In experiments on NdAlO3 (R-3c), the density is 7030 kg/m³. DFT (r2SCAN) gives neodymium aluminate perovskite [R$\bar{3}$c] a ρ$_{calc}$ of 6.86 g/cm^3 and a decomposition energy ΔE$_{d}$ (compound minus competing phases) of -74 meV atom⁻¹. In the lab, Pd2Ge (P-62m) shows a density of 10.69 g/cm³ (Fe2P type, X-ray density). DFT-PBEsol predicts that hexagonal Pd2Ge [P-62m] has a ρ$_{calc}$ of 10.75 g/cm^3, a decomposition energy ΔE$_{d}$ (compound minus competing phases) of -67 meV atom⁻¹ and an electronic density of states at the Fermi level N(E$_{F}$) of 0.22 per eV per atom. DFT (r2SCAN) predicts that NdBi2AuO4 [P4/mmm] has a ρ$_{calc}$ of 9.74 g/cm^3 and a decomposition energy ΔE$_{d}$ (compound minus competing phases) of 76 meV atom⁻¹. DFT (r2SCAN) predicts that Pt3 Y4 Zn1 [Pmm2] has a ρ$_{calc}$ of 9.32 g/cm^3, a decomposition energy ΔE$_{d}$ (compound minus competing phases) of 0 meV atom⁻¹, a cohesive energy of 5.49 eV atom⁻¹ and an electronic density of states at the Fermi level N(E$_{F}$) of 0.57 per eV per atom. DFT (r2SCAN) gives ZrTi2Ge [P42/n] (no spin) a ρ$_{calc}$ of 5.90 g/cm^3, a cohesive energy of 5.21 eV atom⁻¹ and an electronic density of states at the Fermi level N(E$_{F}$) of 1.055 per eV per atom. r2SCAN+D4 gives Ho1 Sb1 Te3 [R3m] a ρ$_{calc}$ of 6.66 g/cm^3 and a decomposition energy ΔE$_{d}$ (compound minus competing phases) of 28 meV atom⁻¹. DFT (r2SCAN) gives Co2 Ge2 La1 [I4/mmm] a ρ$_{calc}$ of 7.69 g/cm^3, a decomposition energy ΔE$_{d}$ (compound minus competing phases) of -13 meV atom⁻¹, a cohesive energy of 4.75 eV atom⁻¹ and an electronic density of states at the Fermi level N(E$_{F}$) of 0.64 per eV per atom. DFT (r2SCAN) predicts that Ca3EuO4 [P4/mmm] has a ρ$_{calc}$ of 4.83 g/cm^3, a decomposition energy ΔE$_{d}$ (compound minus competing phases) of 31 meV atom⁻¹, a cohesive energy of 5.61 eV atom⁻¹ and an electronic density of states at the Fermi level N(E$_{F}$) of 0.10 per eV per atom. DFT (r2SCAN) predicts that double perovskite Ba$_{2}$MgTeO$_{6}$ has a ρ$_{calc}$ of 6.44 g/cm^3, a decomposition energy ΔE$_{d}$ (compound minus competing phases) of -77 meV atom⁻¹ and a cohesive energy of 5.03 eV atom⁻¹. DFT (r2SCAN) gives Au7 Ba12 Li1 [R$\bar{3}$] (spin-restricted) a ρ$_{calc}$ of 5.88 g/cm^3, a cohesive energy of 3.05 eV atom⁻¹ and an electronic density of states at the Fermi level N(E$_{F}$) of 0.914 per eV per atom. DFT-PBEsol predicts that Ge2 Pd1 Rb6 [R$\bar{3}$m] has a ρ$_{calc}$ of 3.57 g/cm^3 and an electronic density of states at the Fermi level N(E$_{F}$) of 0.33 per eV per atom. DFT (r2SCAN) predicts that Ga2 Mg6 Sr1 [P4/mmm] has a ρ$_{calc}$ of 2.93 g/cm^3, a decomposition energy ΔE$_{d}$ (compound minus competing phases) of 3 meV atom⁻¹, a cohesive energy of 2.18 eV atom⁻¹ and an electronic density of states at the Fermi level N(E$_{F}$) of 0.35 per eV per atom.